Computed values

Q: What does PBEsol ΔSCF on r2SCAN+rVV10 geometries give for a surface Ir atom (bonded to 9 Ir, and to O of the adsorbate; 0.1 Å above the adsorbate-free surface's top heavy atom) beside intact adsorbed SiMe3(OMe) on pristine iridium (111) substrate (coverage 0.98 per nm²) (remark: its lab check passed, but had no case like this)?
A: The core-level Ir 4f7/2 binding energy (from the Fermi level, calibrated to one measured line) is 60.53 eV and the core-level Ir 4f7/2 binding-energy shift (relative to the substrate's own line) is -0.28 eV.